Relaxed structures from a DFT study of these cases:
- a Ga dangling bond (backed by two As and one O) with added SH near the interface of Al2O3 on Ga-terminated GaAs(001)
- a Ga dangling bond (backed by two As and one O) near the interface of Al2O3 on Ga-terminated GaAs(001)

They can include metastable forms and reference structures, such as a clean host or a free molecule. Learned potentials proposed many of the starting structures, and made any amorphous part.

A periodic cell (Al56As48Ga56H2O95S), relaxed in r2SCAN:
258
Lattice="11.3358 0 0 0 11.3358 0 -0.0466 0.1965 31.2178" pbc="T T T"
Ga 8.67 8.698 0.174
Ga 2.582 8.828 0.246
Ga 8.167 2.749 0.281
O 1.706 4.069 0.278
Ga 5.798 5.518 0.337
Ga 0.139 11.262 0.316
Ga 5.276 0.481 0.505
Ga 2.868 2.906 0.993
As 9.822 4.303 1.388
As 1.266 7.163 1.479
As 7.069 7.279 1.494
As 4.109 10.067 1.712
As 9.898 10.074 1.738
As 1.342 1.336 1.92
As 6.966 1.472 1.891
As 4.367 4.457 1.954
Ga 8.47 5.757 2.912
Ga 11.233 2.983 2.981
Ga 2.701 5.86 3.035
Ga 5.62 8.625 3.002
Ga 11.304 8.553 3.045
Ga 8.46 0.06 3.197
Ga 2.793 0.023 3.298
Ga 5.705 2.99 3.329
As 1.335 4.369 4.442
As 9.857 7.147 4.436
As 9.857 1.586 4.497
As 4.173 7.248 4.453
As 7.008 9.979 4.527
As 4.208 1.531 4.604
As 7.143 4.458 4.559
As 1.328 9.941 4.579
Ga 11.271 0.127 5.895
Ga 2.747 2.972 5.923
Ga 5.607 5.834 5.878
Ga 11.279 5.776 5.887
Ga 8.457 8.561 5.896
Ga 5.636 0.106 5.967
Ga 8.487 2.981 5.957
Ga 2.798 8.599 5.961
As 1.347 1.53 7.335
As 7.051 1.559 7.341
As 4.205 4.397 7.294
As 1.362 7.184 7.333
As 7.02 7.205 7.345
As 9.863 10.029 7.297
As 9.892 4.384 7.359
As 4.2 10.036 7.358
Ga 8.473 0.123 8.718
Ga 5.61 2.982 8.73
Ga 2.802 5.793 8.728
Ga 11.298 8.642 8.732
Ga 2.778 0.118 8.754
Ga 11.279 2.949 8.757
Ga 8.445 5.786 8.752
Ga 5.625 8.64 8.763
As 4.201 1.551 10.134
As 1.387 4.37 10.113
As 9.867 7.23 10.134
As 7.059 10.075 10.138
As 9.86 1.524 10.169
As 7.026 4.379 10.18
As 4.189 7.23 10.158
As 1.37 10.043 10.195
Ga 5.653 0.164 11.539
Ga 2.755 2.942 11.531
Ga -0.008 5.815 11.494
Ga 8.467 8.663 11.548
Ga 11.292 0.145 11.605
Ga 8.422 2.92 11.589
Ga 5.615 5.842 11.568
Ga 2.793 8.62 11.627
As 4.155 4.385 12.889
As 9.939 4.362 12.865
As 1.37 1.577 13.015
As 1.346 7.169 13.015
As 7.027 7.3 12.967
As 9.883 10.037 13.004
As 4.268 10.095 12.956
As 6.994 1.54 13.063
Ga 8.549 5.827 14.163
Ga 2.884 0.185 14.361
Ga 5.468 3.018 14.378
Ga 11.296 3.051 14.421
Ga 2.759 5.679 14.39
Ga 11.301 8.632 14.441
Ga 8.447 11.405 14.432
Ga 5.658 8.752 14.463
As 7.072 4.508 15.505
As 4.136 7.224 15.655
As 1.554 10.012 15.72
As 9.867 1.57 15.762
As 9.823 7.124 15.773
As 4.035 1.698 15.887
As 1.335 4.388 15.986
As 7.129 10.064 16.028
Ga 0.155 0.2 16.935
Ga 8.216 2.93 16.923
Ga 5.862 6.119 16.892
Ga 5.738 0.465 17.103
Ga 0.063 6.05 17.331
Ga 2.699 8.367 17.262
Ga 8.356 8.234 17.364
Ga 2.258 2.737 17.653
H 5.726 3.451 17.662
O 6.923 1.827 17.863
S 4.738 4.341 17.876
O 0.965 7.676 17.859
O 6.711 7.431 17.957
O 1.201 1.236 18.169
O 10.958 10.523 18.376
O 4.648 11.26 18.444
O 8.561 3.782 18.474
O 3.904 8.462 18.618
O 9.591 8.132 18.789
O 11.086 5.116 18.916
Al 0.066 8.868 18.877
O 2.488 3.687 19.259
O 1.707 9.872 19.532
Al 7.38 2.317 19.574
Al 0.858 11.436 19.594
Al 9.846 3.835 19.698
Al 6.139 7.671 19.69
Al 5.101 0.433 19.985
Al 1.14 4.689 20.042
Al 3.346 9.434 19.95
Al 4.372 3.667 20.117
O 9.011 2.191 20.225
O 6.807 0.6 20.28
O 0.104 3.104 20.331
O 6.341 3.67 20.261
O 5.227 6.306 20.347
O 7.64 6.881 20.329
O 1.912 6.404 20.363
Al 9.159 7.713 20.534
O 4.325 1.942 20.612
O 11.177 8.437 20.649
O 6.105 9.241 20.552
Al 7.152 5.228 20.837
O 10.793 11.258 20.805
O 1.731 0.951 21.001
O 8.974 4.782 20.96
Al 3.585 6.492 21.036
O 4.041 10.784 21.065
O 8.751 9.325 21.186
O 3.538 4.621 21.335
O 3.669 8.293 21.268
Al 7.339 10.45 21.266
Al 9.67 1.139 21.376
Al 0.599 6.953 21.487
Al 0.831 2.302 21.691
O 0.287 5.167 21.684
Al 10.398 9.78 21.658
Al 3.311 1.027 21.759
O 9.915 7.035 22.13
O 8.5 0.25 22.245
Al 4.985 9.198 22.213
Al 9.941 5.187 22.448
O 10.711 1.855 22.637
O 6.784 5.234 22.584
O 2.135 2.807 22.794
O 6.405 10.309 22.866
O 3.554 6.435 22.977
Al 3.094 4.455 23.058
O 1.059 7.625 23.06
O 6.001 7.841 23.058
O 6.661 2.083 23.291
O 3.977 0.786 23.391
O 8.988 3.826 23.406
Al 5.41 6.144 23.382
O 10.777 9.697 23.364
Al 7.186 3.782 23.542
O 3.7 9.355 23.61
O 4.718 4.297 23.708
Al 7.627 0.34 23.789
Al 2.676 7.833 23.785
Al 10.646 7.536 23.872
Al 9.824 2.434 24.062
O 10.666 5.75 24.071
Al 7.098 8.85 24.086
O 1.502 0.699 24.258
Al 5.297 1.587 24.264
O 8.235 10.155 24.545
Al 0.386 10.687 24.508
Al 3.074 10.853 24.459
Al 1.559 2.581 24.617
O 2.101 4.411 24.589
O 8.789 7.774 24.706
O 8.748 1.357 24.886
O 11.171 3.05 24.992
O 5.308 6.253 25.135
O 1.753 9.719 25.08
O 6.402 0.476 25.229
O 6.834 4.18 25.214
O 4.671 2.598 25.542
Al 5.034 4.411 25.491
Al 10.88 4.759 25.455
O 2.342 7.168 25.49
Al 9.481 9.368 25.495
O 11.027 8.142 25.595
O 6.11 8.935 25.644
O 10.59 10.776 25.841
O 3.982 11.368 25.927
Al 2.269 5.441 26.038
Al 1.345 8.449 26.245
O 2.026 2.276 26.389
O 9.407 5.108 26.379
Al 5.865 7.317 26.379
Al 5.641 10.506 26.384
Al 7.773 1.144 26.452
Al 8.975 7.093 26.522
Al 3.69 1.688 26.621
O 3.761 4.838 26.709
Al 7.625 4.557 26.751
O 0.653 5.202 26.77
O 7.356 6.494 26.859
O 7.929 2.767 27.085
O 8.883 8.908 27.104
O 4.615 7.22 27.616
Al 10.532 11.073 27.57
O 6.675 11.477 27.633
O 9.07 0.669 27.841
Al 0.867 2.287 27.787
O 6.06 4.515 27.83
O 2.087 8.991 27.784
O 4.821 9.828 27.862
O 0.699 0.541 28.033
O 10.68 3.148 28.018
O 9.955 6.91 28.019
Al 10.405 5.167 28.129
O 4.354 1.656 28.231
Al 4.52 5.528 28.302
Al 3.745 8.524 28.414
Al 9.026 2.637 28.465
O 11.009 9.69 28.53
O 8.644 4.505 28.788
Al 9.659 8.541 28.777
Al 4.838 11.298 28.794
Al 1.422 10.342 28.928
O 1.866 2.829 29.135
O 3.076 5.359 29.205
Al 7.7 11.446 29.236
Al 6.969 4.864 29.315
O 3.024 11.28 29.313
Al 3.142 1.709 29.548
O 0.116 5.347 29.599
O 5.718 6.058 29.746
O 8.424 9.829 29.724
Al 1.721 4.562 29.821
O 8.292 1.839 29.913
O 3.536 8.475 30.097
O 6.018 11.442 30.106
H 10.792 0.971 30.398
O 9.79 7.723 30.487
O 1.174 10.138 30.717
O 6.902 4.226 30.948
O 3.95 1.976 31.067
Ga 10.868 6.264 31.15

A periodic cell (Al56As48Ga56H2O95S), relaxed in r2SCAN:
258
Lattice="11.3358 0 0 0 11.3358 0 -0.0466 0.1965 31.2178" pbc="T T T"
Ga 8.673 8.701 0.161
Ga 2.586 8.832 0.235
Ga 8.171 2.753 0.271
O 1.709 4.073 0.264
Ga 5.801 5.524 0.325
Ga 0.143 11.268 0.303
Ga 5.279 0.485 0.493
Ga 2.871 2.91 0.98
As 9.823 4.309 1.379
As 1.267 7.169 1.468
As 7.07 7.286 1.483
As 4.11 10.074 1.702
As 9.899 10.081 1.724
As 1.343 1.344 1.909
As 6.967 1.48 1.881
As 4.368 4.463 1.942
Ga 8.47 5.765 2.903
Ga 11.234 2.99 2.971
Ga 2.701 5.868 3.024
Ga 5.621 8.633 2.992
Ga 11.304 8.561 3.034
Ga 8.461 0.067 3.185
Ga 2.794 0.031 3.288
Ga 5.705 2.998 3.319
As 1.334 4.378 4.432
As 9.856 7.157 4.426
As 4.171 7.257 4.441
As 9.855 1.595 4.486
As 7.007 9.989 4.517
As 4.206 1.541 4.595
As 7.141 4.468 4.55
As 1.326 9.95 4.568
Ga 11.268 0.137 5.886
Ga 2.744 2.983 5.914
Ga 8.486 2.99 5.947
Ga 5.604 5.846 5.869
Ga 11.277 5.785 5.878
Ga 2.796 8.609 5.95
Ga 8.456 8.571 5.887
Ga 5.635 0.116 5.957
As 1.342 1.541 7.326
As 7.048 1.569 7.332
As 4.198 4.413 7.285
As 9.888 4.394 7.349
As 1.359 7.195 7.323
As 7.016 7.217 7.336
As 4.197 10.047 7.348
As 9.859 10.041 7.288
Ga 2.774 0.13 8.742
Ga 8.469 0.134 8.712
Ga 5.605 2.997 8.716
Ga 11.272 2.959 8.749
Ga 2.795 5.806 8.725
Ga 8.441 5.796 8.741
Ga 11.295 8.654 8.722
Ga 5.621 8.653 8.756
As 4.194 1.57 10.119
As 1.377 4.383 10.108
As 9.862 7.241 10.122
As 7.051 10.089 10.134
As 9.853 1.537 10.165
As 7.02 4.391 10.169
As 4.184 7.246 10.154
As 1.366 10.056 10.184
Ga 5.647 0.192 11.526
Ga 2.747 2.953 11.522
Ga 11.313 5.825 11.49
Ga 8.464 8.672 11.537
Ga 11.288 0.156 11.598
Ga 8.411 2.934 11.583
Ga 5.609 5.852 11.559
Ga 2.789 8.641 11.623
As 4.147 4.395 12.88
As 9.918 4.378 12.866
As 4.257 10.136 12.945
As 1.359 1.594 13.01
As 1.339 7.181 13.002
As 7.024 7.309 12.955
As 9.875 10.049 12.992
As 6.979 1.563 13.062
Ga 8.519 5.827 14.179
Ga 2.875 0.219 14.37
Ga 5.451 3.041 14.389
Ga 11.278 3.062 14.415
Ga 2.755 5.695 14.377
Ga 11.291 8.638 14.425
Ga 5.665 8.791 14.423
Ga 8.441 11.425 14.416
As 7.039 4.516 15.54
As 4.147 7.267 15.598
As 1.538 10.027 15.703
As 9.846 1.585 15.759
As 9.821 7.128 15.764
As 4.039 1.721 15.913
As 1.333 4.387 15.975
As 7.13 10.079 16.008
Ga 0.126 0.199 16.922
Ga 8.166 2.924 16.923
Ga 5.871 6.184 16.871
Ga 5.736 0.464 17.105
Ga 2.698 8.382 17.222
Ga 0.058 6.046 17.321
Ga 8.372 8.259 17.354
Ga 2.247 2.707 17.633
O 0.973 7.669 17.837
O 6.906 1.813 17.861
S 4.537 4.679 17.942
O 6.727 7.474 17.955
O 1.184 1.226 18.151
H 3.538 5.537 18.191
O 10.955 10.515 18.367
O 4.655 11.213 18.441
O 8.552 3.761 18.475
O 3.887 8.425 18.595
O 9.612 8.133 18.772
O 11.094 5.1 18.904
Al 0.08 8.863 18.858
O 2.491 3.619 19.256
Al 7.38 2.329 19.546
O 1.717 9.87 19.509
Al 0.862 11.429 19.579
Al 9.841 3.826 19.696
Al 6.181 7.679 19.698
Al 3.359 9.425 19.92
Al 5.122 0.411 19.972
Al 1.143 4.663 20.034
Al 4.39 3.646 20.104
O 9.003 2.193 20.231
O 6.32 3.687 20.204
O 6.821 0.597 20.273
O 0.104 3.091 20.329
O 1.935 6.38 20.343
O 7.679 6.882 20.308
O 5.287 6.329 20.416
Al 9.19 7.716 20.52
O 6.12 9.248 20.544
O 4.343 1.923 20.592
O 11.194 8.431 20.634
Al 7.136 5.246 20.824
O 10.802 11.259 20.793
O 1.744 0.939 20.987
O 8.97 4.777 20.952
Al 3.609 6.488 21.035
O 4.054 10.769 21.054
O 3.678 8.29 21.246
O 8.769 9.326 21.17
O 3.557 4.613 21.315
Al 7.357 10.453 21.26
Al 9.675 1.138 21.369
Al 0.619 6.945 21.469
Al 10.413 9.779 21.645
Al 3.327 1.009 21.738
Al 0.84 2.283 21.684
O 0.293 5.164 21.666
O 9.929 7.035 22.118
O 8.514 0.244 22.242
Al 4.991 9.199 22.198
Al 9.944 5.186 22.433
O 10.721 1.843 22.633
O 6.799 5.227 22.576
O 2.14 2.808 22.779
O 6.415 10.308 22.858
Al 3.104 4.449 23.041
O 3.562 6.431 22.962
O 1.073 7.62 23.043
O 6.01 7.842 23.046
O 6.672 2.082 23.279
O 3.987 0.783 23.375
O 9.002 3.821 23.399
Al 5.423 6.142 23.364
O 10.791 9.695 23.351
Al 7.202 3.779 23.534
O 3.707 9.352 23.594
O 4.726 4.294 23.69
Al 7.636 0.338 23.782
Al 2.686 7.83 23.773
Al 10.657 7.533 23.856
Al 9.835 2.429 24.054
O 10.676 5.747 24.056
Al 7.105 8.851 24.076
O 1.512 0.698 24.245
Al 5.305 1.586 24.249
Al 3.083 10.852 24.445
O 8.244 10.154 24.538
Al 0.396 10.687 24.496
Al 1.569 2.582 24.604
O 2.113 4.409 24.575
O 8.798 7.771 24.695
O 8.756 1.357 24.879
O 11.182 3.049 24.983
O 5.314 6.252 25.118
O 1.762 9.718 25.068
O 6.409 0.476 25.218
O 6.84 4.177 25.204
Al 10.886 4.758 25.442
O 4.675 2.597 25.525
Al 5.038 4.41 25.472
O 2.351 7.167 25.478
Al 9.491 9.365 25.483
O 11.038 8.141 25.58
O 6.115 8.935 25.632
O 10.599 10.774 25.829
O 3.989 11.367 25.913
Al 2.277 5.439 26.024
Al 1.354 8.449 26.232
Al 7.78 1.145 26.443
O 2.034 2.276 26.377
O 9.413 5.107 26.367
Al 5.869 7.316 26.364
Al 5.647 10.505 26.373
Al 8.979 7.091 26.509
Al 3.697 1.686 26.607
Al 7.629 4.556 26.741
O 3.77 4.837 26.695
O 0.661 5.201 26.756
O 7.36 6.493 26.846
O 7.935 2.768 27.077
O 8.891 8.908 27.092
O 4.62 7.219 27.603
Al 10.538 11.074 27.559
O 6.681 11.477 27.623
O 9.076 0.67 27.832
Al 0.872 2.288 27.773
O 6.067 4.514 27.822
O 2.093 8.991 27.772
O 4.827 9.828 27.851
O 0.704 0.543 28.021
O 10.686 3.15 28.007
O 9.961 6.91 28.006
Al 10.411 5.167 28.117
O 4.359 1.656 28.217
Al 4.527 5.527 28.289
Al 3.752 8.524 28.403
Al 9.032 2.638 28.456
O 11.015 9.691 28.52
O 8.65 4.506 28.778
Al 9.665 8.541 28.764
Al 4.844 11.299 28.782
Al 1.428 10.343 28.916
O 1.871 2.83 29.122
O 3.082 5.359 29.191
Al 7.706 11.447 29.226
Al 6.975 4.868 29.305
O 3.03 11.281 29.301
Al 3.147 1.71 29.534
O 0.121 5.349 29.587
O 5.725 6.062 29.735
O 8.429 9.831 29.712
Al 1.726 4.564 29.806
O 8.297 1.841 29.904
O 3.541 8.476 30.086
O 6.022 11.444 30.096
H 10.798 0.976 30.385
O 9.793 7.724 30.475
O 1.179 10.143 30.705
O 6.905 4.231 30.939
O 3.952 1.979 31.054
Ga 10.873 6.266 31.137

A periodic cell (Al56As48Ga56H2O95S), relaxed in r2SCAN:
258
Lattice="11.3358 0 0 0 11.3358 0 -0.0466 0.1965 31.2178" pbc="T T T"
Ga 8.672 8.697 0.173
Ga 2.584 8.83 0.246
Ga 8.167 2.751 0.283
O 1.708 4.072 0.273
Ga 5.797 5.523 0.335
Ga 0.14 11.264 0.312
Ga 5.275 0.484 0.504
Ga 2.869 2.908 0.99
As 9.82 4.308 1.39
As 1.264 7.167 1.479
As 7.067 7.285 1.494
As 4.106 10.074 1.713
As 9.896 10.079 1.736
As 1.339 1.342 1.918
As 6.963 1.478 1.893
As 4.364 4.462 1.951
Ga 8.467 5.764 2.913
Ga 11.232 2.989 2.981
Ga 2.699 5.866 3.034
Ga 5.618 8.633 3.001
Ga 11.301 8.56 3.045
Ga 8.458 0.066 3.195
Ga 2.79 0.032 3.299
Ga 5.702 2.999 3.329
As 1.331 4.378 4.442
As 9.853 7.157 4.437
As 9.852 1.595 4.496
As 4.168 7.258 4.451
As 7.004 9.989 4.527
As 4.202 1.541 4.606
As 7.137 4.468 4.561
As 1.323 9.95 4.58
Ga 11.264 0.137 5.896
Ga 2.741 2.984 5.926
Ga 5.6 5.848 5.88
Ga 11.275 5.786 5.888
Ga 8.453 8.573 5.898
Ga 5.632 0.117 5.967
Ga 8.483 2.99 5.957
Ga 2.793 8.609 5.96
As 1.338 1.542 7.336
As 7.045 1.571 7.342
As 4.193 4.417 7.297
As 1.356 7.196 7.334
As 7.013 7.219 7.346
As 9.855 10.043 7.3
As 9.885 4.395 7.359
As 4.194 10.048 7.358
Ga 8.464 0.137 8.724
Ga 5.602 3.002 8.723
Ga 2.79 5.81 8.739
Ga 8.438 5.799 8.75
Ga 11.293 8.655 8.732
Ga 2.77 0.131 8.751
Ga 11.269 2.96 8.76
Ga 5.619 8.656 8.767
As 4.189 1.575 10.124
As 1.369 4.386 10.121
As 9.86 7.244 10.131
As 7.048 10.092 10.147
As 9.85 1.54 10.177
As 7.017 4.395 10.177
As 4.18 7.252 10.167
As 1.363 10.059 10.195
Ga 5.64 0.201 11.532
Ga 2.743 2.956 11.529
Ga 11.304 5.826 11.505
Ga 8.464 8.674 11.548
Ga 11.284 0.156 11.609
Ga 8.409 2.941 11.592
Ga 5.609 5.859 11.568
Ga 2.788 8.649 11.638
As 4.144 4.399 12.885
As 9.905 4.385 12.886
As 1.354 1.599 13.019
As 1.334 7.184 13.011
As 7.023 7.315 12.965
As 9.874 10.05 13.005
As 4.249 10.157 12.958
As 6.978 1.567 13.068
Ga 8.501 5.828 14.206
Ga 8.437 0.093 14.426
Ga 2.857 0.228 14.393
Ga 5.454 3.048 14.388
Ga 11.272 3.062 14.422
Ga 2.755 5.704 14.382
Ga 11.294 8.641 14.438
Ga 5.665 8.806 14.421
As 7.018 4.518 15.575
As 4.16 7.277 15.586
As 1.546 10.014 15.727
As 9.842 1.585 15.769
As 9.827 7.126 15.777
As 4.047 1.736 15.933
As 1.329 4.382 15.983
As 7.13 10.084 16.016
Ga 0.1 0.167 16.927
Ga 8.168 2.927 16.939
Ga 5.87 6.205 16.9
Ga 5.746 0.472 17.123
H 4.083 4.259 17.163
Ga 2.721 8.341 17.245
Ga 0.071 6.043 17.336
Ga 8.383 8.264 17.364
Ga 2.193 2.668 17.647
O 6.924 1.806 17.875
O 0.983 7.662 17.851
O 6.736 7.497 17.968
O 1.151 1.2 18.159
S 4.411 5.063 18.196
O 10.94 10.494 18.381
O 8.565 3.767 18.485
O 4.652 11.246 18.453
O 3.91 8.46 18.609
O 9.616 8.118 18.786
O 11.111 5.09 18.915
Al 0.084 8.849 18.876
O 2.503 3.56 19.255
O 1.705 9.858 19.527
Al 7.379 2.327 19.561
Al 0.846 11.414 19.594
Al 9.852 3.823 19.705
Al 6.186 7.689 19.711
Al 3.348 9.425 19.94
Al 5.119 0.41 19.994
Al 1.166 4.656 20.041
Al 4.371 3.63 20.103
O 9.004 2.19 20.241
O 6.314 3.683 20.211
O 6.82 0.594 20.291
O 0.114 3.083 20.329
O 7.677 6.875 20.32
O 5.287 6.336 20.424
O 1.918 6.382 20.36
Al 9.191 7.707 20.533
O 4.345 1.918 20.623
O 6.119 9.251 20.561
O 11.187 8.423 20.652
Al 7.144 5.234 20.831
O 10.792 11.251 20.806
O 1.737 0.927 20.996
O 8.975 4.77 20.962
Al 3.596 6.485 21.028
O 4.047 10.765 21.069
O 8.764 9.315 21.188
O 3.531 4.606 21.308
O 3.671 8.285 21.258
Al 7.355 10.449 21.277
Al 9.67 1.133 21.38
Al 0.606 6.929 21.488
Al 0.838 2.277 21.691
O 0.297 5.142 21.685
Al 10.408 9.771 21.661
Al 3.316 1.008 21.758
O 9.933 7.019 22.129
Al 4.985 9.195 22.21
O 8.513 0.238 22.258
Al 9.947 5.17 22.448
O 10.719 1.841 22.64
O 6.798 5.22 22.581
O 2.146 2.79 22.785
O 6.411 10.304 22.874
Al 3.099 4.442 23.041
O 3.56 6.42 22.963
O 1.067 7.609 23.059
O 6.007 7.837 23.053
O 6.67 2.071 23.29
O 3.983 0.769 23.39
O 8.997 3.812 23.41
Al 5.42 6.137 23.364
O 10.788 9.689 23.366
Al 7.196 3.77 23.542
O 3.702 9.341 23.608
O 4.724 4.285 23.686
Al 7.634 0.332 23.797
Al 2.685 7.816 23.779
Al 10.655 7.521 23.874
Al 9.833 2.421 24.065
O 10.673 5.735 24.072
Al 7.099 8.847 24.085
O 1.509 0.69 24.257
Al 5.302 1.575 24.259
Al 0.393 10.679 24.511
Al 3.08 10.841 24.46
Al 1.568 2.572 24.614
O 2.114 4.398 24.58
O 8.241 10.146 24.551
O 8.799 7.763 24.706
O 8.754 1.35 24.892
O 11.18 3.039 24.993
O 5.307 6.245 25.119
O 1.76 9.714 25.086
O 6.407 0.47 25.233
O 6.832 4.168 25.212
O 4.667 2.59 25.529
Al 5.03 4.402 25.47
Al 10.88 4.747 25.458
O 2.35 7.157 25.486
Al 9.489 9.357 25.495
O 11.037 8.133 25.594
O 6.11 8.928 25.641
O 10.595 10.768 25.841
O 3.988 11.359 25.927
Al 2.274 5.429 26.03
Al 1.354 8.439 26.243
O 2.031 2.269 26.388
O 9.407 5.098 26.382
Al 5.862 7.307 26.368
Al 5.645 10.497 26.386
Al 7.777 1.138 26.456
Al 8.974 7.083 26.521
Al 3.695 1.68 26.617
Al 7.621 4.548 26.748
O 3.77 4.829 26.7
O 0.66 5.191 26.765
O 7.353 6.484 26.85
O 7.931 2.762 27.089
O 8.886 8.9 27.103
O 4.616 7.212 27.61
Al 10.535 11.068 27.571
O 6.678 11.471 27.637
O 9.074 0.664 27.845
Al 0.87 2.282 27.784
O 6.066 4.507 27.837
O 2.091 8.983 27.785
O 4.827 9.82 27.865
O 0.702 0.536 28.032
O 10.683 3.143 28.018
O 9.953 6.902 28.019
Al 10.403 5.159 28.132
O 4.358 1.651 28.227
Al 4.526 5.52 28.296
Al 3.751 8.516 28.415
Al 9.028 2.633 28.469
O 11.012 9.684 28.53
O 8.65 4.499 28.797
Al 9.661 8.535 28.775
Al 4.843 11.293 28.793
Al 1.426 10.337 28.926
O 1.869 2.826 29.132
O 3.081 5.353 29.198
Al 7.702 11.443 29.239
Al 6.974 4.864 29.319
O 3.028 11.276 29.31
Al 3.145 1.706 29.544
O 0.119 5.345 29.597
O 5.723 6.059 29.744
O 8.426 9.826 29.724
Al 1.724 4.56 29.815
O 8.293 1.836 29.917
O 3.539 8.47 30.099
O 6.019 11.44 30.109
H 10.794 0.972 30.394
O 9.791 7.72 30.487
O 1.176 10.139 30.715
O 6.902 4.228 30.953
O 3.949 1.977 31.064
Ga 10.872 6.262 31.148
